First-principles data

We ran DFT-r2SCAN on InTaF6 in R-3 (remark: doubtful) and found that its electron effective mass m* is 3.30 m_e. When ordered Mg0.75Zn0.25Se in R-3m, rhombohedral is calculated with r²SCAN+D3(BJ), the electron effective mass m* is 0.28 m_e. We ran DFT-PBEsol on Na2SbTe4Y in P2/m, monoclinic (remark: doubtful) and found that its electron effective mass m* is 0.18 m_e. When Al5As4In2P3 in R3m, rhombohedral is calculated with DFT-HSE06, the electron effective mass m* is 0.33 m_e. When O5PbTi2 in C2, monoclinic is calculated with DFT-PBEsol, the electron effective mass m* is 1.82 m_e. When BaBiO6PbTa in Cm, monoclinic is calculated with DFT-PBEsol, the electron effective mass m* is 0.58 m_e. We ran DFT-PBEsol on F4LaLu3Se4 in Imm2, orthorhombic and found that its electron effective mass m* is 0.33 m_e. We ran DFT-HSE06 on AlAs2In2Sb in Cm, monoclinic and found that its electron effective mass m* is 0.05 m_e. When LuO4Sb in P2/c, monoclinic is calculated with AM05, the electron effective mass m* is 0.37 m_e. We ran DFT-r2SCAN on TiSiO4 in I41md and found that its electron effective mass m* is 2.23 m_e. We ran optB86b-vdW on In2N4ScY in P2/m, monoclinic and found that its electron effective mass m* is 0.24 m_e. We ran DFT-PBEsol on S2SeY2 in Immm, orthorhombic and found that its electron effective mass m* is 0.42 m_e. We ran TASK on C2CsS6Sc in R-3, rhombohedral and found that its electron effective mass m* is 0.84 m_e. We ran DFT-HSE06 on BiMg3N in Pm-3m, cubic and found that its electron effective mass m* is 0.21 m_e. When CsPS2 in R-3m, rhombohedral is calculated with vdW-DF-C09, the electron effective mass m* is 0.21 m_e. When H2InF5 in P1 is calculated with rVV10, the electron effective mass m* is 0.58 m_e. When Cu2MnS4Zr in Fmm2, orthorhombic is calculated with DFT-r2SCAN, the electron effective mass m* is 0.62 m_e. We ran SG4 on Ca2ClFH4Rb2 in I4/mmm, tetragonal and found that its electron effective mass m* is 0.51 m_e. When Ga4HgP4S in R3m, rhombohedral is calculated with DFT-PBEsol, the electron effective mass m* is 0.10 m_e. We ran DFT-HSE06 on Se3SnTeZn3 in P3m1, trigonal and found that its electron effective mass m* is 0.81 m_e. We ran DFT-r2SCAN on GaInLi2Te4 in I-42m, tetragonal (remark: doubtful) and found that its electron effective mass m* is 0.16 m_e. When AgCuFr2Se4Ti in C222, orthorhombic is calculated with DFT-r2SCAN, the electron effective mass m* is 1.02 m_e. We ran AM05 on BIn2P3 in I-4m2, tetragonal (remark: doubtful) and found that its electron effective mass m* is 0.29 m_e. We ran optB88-vdW on ordered In0.4Ga0.6N in I-4m2, tetragonal and found that its electron effective mass m* is 0.07 m_e. We ran DFT-PBEsol on GeSrTe2 in R-3m, rhombohedral and found that its electron effective mass m* is 0.18 m_e. We ran r²SCAN+D3(BJ) on HfPt2S2Se4 in Cm, monoclinic and found that its electron effective mass m* is 0.43 m_e. When Ag5FH4 in R-3m, rhombohedral is calculated with DFT-HSE06, the electron effective mass m* is 0.11 m_e. We ran vdW-DF3-opt2 on Cu4GeHg2S8Si in Pm, monoclinic (remark: doubtful: the gap is so narrow that the bands may be inverted) and found that its electron effective mass m* is 0.07 m_e. When B4NP3 in P3m1, trigonal is calculated with DFT-r2SCAN, the electron effective mass m* is 0.28 m_e. We ran DFT-r2SCAN on Rb2NaAgTiTe4 in C222 and found that its electron effective mass m* is 1.28 m_e. We ran MS0 on As2BaO8Ti in P-3, trigonal (remark: doubtful) and found that its electron effective mass m* is 2.22 m_e. When Br2Pb2Te in R-3m, rhombohedral is calculated with DFT (LDA), the electron effective mass m* is 0.20 m_e.